Compound	System	Functional	Remark	Result
amorphous In-Zn mixed oxide with a molar In-to-Zn ratio of 1:2	Zn atom (bonded to 4 O; to 5 O without the defect; 2.35 Å from the defect) at an O vacancy (charge +2; the missing O was bonded to 4 Zn; nearest metals Zn at 2.0 Å, Zn at 2.4 Å, Zn at 2.8 Å, Zn at 2.8 Å and Zn at 3.1 Å)	HSE06 on r²SCAN geometries	such values missed their lab check; a learned potential made the glass; includes a lasting rearrangement of the glass	quadrupole coupling C_Q of ⁶⁷Zn 15.1 MHz
amorphous In-Zn mixed oxide with a molar In-to-Zn ratio of 1:1	Zn atom (bonded to 4 O at 1.87 to 2.08 Å), defect-free, melt-quenched sample 5	r²SCAN	such values missed their lab check; a learned potential made the glass	quadrupole coupling C_Q of ⁶⁷Zn -30.6 MHz; field-gradient asymmetry η 0.23
amorphous multicomponent oxide with In, Ga and Zn cations in a mole ratio of 5:1:6	Zn atom (bonded to 3 O; to 4 O without the defect; 2.08 Å from the defect) at an O vacancy (charge 0; the missing O was bonded to 1 In and 3 Zn; nearest metals In at 1.8 Å, Zn at 1.9 Å, Zn at 2.1 Å, Zn at 2.7 Å and Zn at 3.7 Å)	HSE06 on r²SCAN geometries	such values missed their lab check; a learned potential made the glass	quadrupole coupling C_Q of ⁶⁷Zn 27.9 MHz
amorphous multicomponent oxide with In, Ga and Zn cations in a mole ratio of 1:3:6	Zn atom (bonded to 4 O at 1.89 to 2.01 Å), defect-free, melt-quenched sample 7	r²SCAN	such values missed their lab check; a learned potential made the glass	quadrupole coupling C_Q of ⁶⁷Zn 18.4 MHz; field-gradient asymmetry η 0.30
amorphous multicomponent oxide with In, Ga and Zn cations in a mole ratio of 2:3:1	Zn atom (bonded to 4 O at 1.93 to 1.96 Å), defect-free, melt-quenched sample 4	r²SCAN	such values missed their lab check; a learned potential made the glass	quadrupole coupling C_Q of ⁶⁷Zn 15.4 MHz; field-gradient asymmetry η 0.77
amorphous In-Zn mixed oxide with a molar In-to-Zn ratio of 1:3	Zn atom (bonded to 4 O; 3.54 Å from the defect) at interstitial H (charge +1; as a hydroxyl; nearest metals Zn at 2.4 Å, In at 2.5 Å, Zn at 2.5 Å, In at 2.6 Å and Zn at 3.0 Å)	r²SCAN	such values missed their lab check; a learned potential made the glass	quadrupole coupling C_Q of ⁶⁷Zn 36.3 MHz; field-gradient asymmetry η 0.44
amorphous Ga-Zn oxide (Ga:Zn = 1:5)	Zn atom (bonded to 4 O; 2.46 Å from the defect) at interstitial H (charge -1; as a hydroxyl; nearest metals Zn at 2.5 Å, Zn at 2.5 Å, Zn at 2.8 Å, Zn at 2.9 Å and Ga at 3.0 Å)	HSE06 on r²SCAN geometries	such values missed their lab check; a learned potential made the glass; metals trap two of the electrons, and in HSE06 such forms are almost never as stable as charge +1; includes a lasting rearrangement of the glass	quadrupole coupling C_Q of ⁶⁷Zn -20.9 MHz
amorphous multicomponent oxide with In, Ga and Zn cations in a mole ratio of 2:1:3	Zn atom (bonded to 4 O; 3.20 Å from the defect) at two interstitial H from a split H2 (charge 0; as one H on metal and a hydroxyl; the metals nearest to either H are Zn at 1.7 Å, Zn at 1.8 Å, Zn at 2.2 Å, In at 2.6 Å and In at 2.8 Å)	LAK on r²SCAN geometries	such values missed their lab check; a learned potential made the glass	quadrupole coupling C_Q of ⁶⁷Zn 18.6 MHz
amorphous multicomponent oxide with In, Ga and Zn cations in a mole ratio of 1:3:2	Zn atom (bonded to 4 O; 2.36 Å from the defect) at an O vacancy with one H 3.8 Å away (charge -1; as H on metal; the missing O was bonded to 3 Ga; the metals nearest to the vacant site are Ga at 1.4 Å, In at 2.1 Å, Zn at 2.4 Å, Ga at 3.3 Å and Ga at 3.4 Å)	HSE06 on r²SCAN geometries	such values missed their lab check; a learned potential made the glass; metals trap two of the electrons, and in HSE06 such forms are almost never as stable as charge +1	quadrupole coupling C_Q of ⁶⁷Zn -19.0 MHz
amorphous Ga-Zn oxide (Ga:Zn = 1:2)	Zn atom (with a share of the trapped electrons; neighbours O at 1.86 and 1.99 Å; nearest metal Ga at 2.37 Å; 1.39 Å from the defect) at an O vacancy (charge 0; the missing O was bonded to 1 Ga and 3 Zn; nearest metals Zn at 1.4 Å, Ga at 1.7 Å, Zn at 2.5 Å, Zn at 2.7 Å and Zn at 2.8 Å)	LAK on r²SCAN geometries	such values missed their lab check; a learned potential made the glass	quadrupole coupling C_Q of ⁶⁷Zn 49.3 MHz; field-gradient asymmetry η 0.65
amorphous multicomponent oxide with In, Ga and Zn cations in a mole ratio of 2:1:2	Zn atom (neighbours O at 1.92, 1.96, 1.98 and 2.04 Å; nearest metal Ga at 3.25 Å; 3.1 Å from the defect) at interstitial H (charge +1; as a hydroxyl; nearest metals Zn at 2.4 Å, In at 2.7 Å, In at 2.7 Å, In at 2.8 Å and Zn at 2.9 Å)	HSE06 on r²SCAN geometries	such values missed their lab check; a learned potential made the glass	quadrupole coupling C_Q of ⁶⁷Zn -14.1 MHz; field-gradient asymmetry η 0.17
reduced-density amorphous InGaZnO$_{4}$ (ρ = 5.24 g cm⁻³)	Zn atom (bonded to 4 O; 3.27 Å from the defect) at an O vacancy holding one H (charge -1; as H on metal; the missing O was bonded to 1 In, 1 Ga and 1 Zn; nearest metals Ga at 1.5 Å, Zn at 1.7 Å, In at 2.3 Å, Zn at 3.0 Å and Zn at 3.3 Å)	r²SCAN	such values missed their lab check; a learned potential made the glass; it may ionize in a larger cell; metals trap two of the electrons, and in HSE06 such forms are almost never as stable as charge +1	quadrupole coupling C_Q of ⁶⁷Zn 19.7 MHz; field-gradient asymmetry η 0.50
amorphous In-Zn mixed oxide with a molar In-to-Zn ratio of 1:5	Zn atom (bonded to 4 O at 1.92 to 2.08 Å), defect-free, melt-quenched sample 3	HSE06 on r²SCAN geometries	such values missed their lab check; a learned potential made the glass	quadrupole coupling C_Q of ⁶⁷Zn 22.3 MHz
amorphous Ga-Zn oxide (Ga:Zn = 5:1)	Zn atom (bonded to 4 O at 1.92 to 2.08 Å), defect-free, quenched sample 7	r²SCAN	such values missed their lab check; a learned potential made the glass	quadrupole coupling C_Q of ⁶⁷Zn -13.7 MHz; field-gradient asymmetry η 0.60
amorphous In-Ga-Zn oxide (In:Ga:Zn = 1:1:4)	Zn atom (bonded to 4 O at 1.93 to 1.98 Å), defect-free, quenched sample 6	r²SCAN	such values missed their lab check; a learned potential made the glass	quadrupole coupling C_Q of ⁶⁷Zn 11.6 MHz; field-gradient asymmetry η 0.41
amorphous Ga-Zn mixed oxide with a molar Ga-to-Zn ratio of 2:1	Zn atom (bonded to 4 O at 1.93 to 2.00 Å), defect-free, melt-quenched sample 3	HSE06 on r²SCAN geometries	such values missed their lab check; a learned potential made the glass	quadrupole coupling C_Q of ⁶⁷Zn -12.1 MHz
amorphous In-Zn mixed oxide with a molar In-to-Zn ratio of 5:1	Zn atom (bonded to 4 O; 3.72 Å from the defect) at interstitial H (charge -1; as H on metal; nearest metals In at 1.9 Å, In at 1.9 Å, In at 3.2 Å, In at 3.2 Å and In at 3.5 Å)	HSE06 on r²SCAN geometries	such values missed their lab check; a learned potential made the glass; usually not the lowest form at this charge; includes a lasting rearrangement of the glass; the sign means little, as η is near 1	quadrupole coupling C_Q of ⁶⁷Zn -22.4 MHz
amorphous multicomponent oxide with In, Ga and Zn cations in a mole ratio of 5:1:3	Zn atom (bonded to 5 O; 3.66 Å from the defect) at an O vacancy holding one H (charge +1; as H on metal; the missing O was bonded to 1 In, 1 Ga and 1 Zn; nearest metals Ga at 1.7 Å, Zn at 1.8 Å, In at 2.3 Å, Zn at 3.4 Å and In at 3.5 Å)	r²SCAN	such values missed their lab check; a learned potential made the glass	quadrupole coupling C_Q of ⁶⁷Zn 20.6 MHz; field-gradient asymmetry η 0.71
amorphous In-Zn mixed oxide with a molar In-to-Zn ratio of 2:1	Zn atom (bonded to 4 O; 2.93 Å from the defect) at interstitial H (charge -1; as H on metal; nearest metals Zn at 1.6 Å, Zn at 1.8 Å, Zn at 2.9 Å, In at 2.9 Å and In at 3.1 Å)	r²SCAN	such values missed their lab check; a learned potential made the glass; usually not the lowest form at this charge	quadrupole coupling C_Q of ⁶⁷Zn -10.2 MHz; field-gradient asymmetry η 0.76
amorphous Ga-Zn mixed oxide with a molar Ga-to-Zn ratio of 1:1	Zn atom (bonded to 4 O; 3.70 Å from the defect) at interstitial H (charge +1; as a hydroxyl; nearest metals Zn at 2.3 Å, Zn at 2.3 Å, Ga at 2.4 Å, Zn at 2.5 Å and Ga at 3.0 Å)	r²SCAN	such values missed their lab check; a learned potential made the glass	quadrupole coupling C_Q of ⁶⁷Zn 22.5 MHz; field-gradient asymmetry η 0.61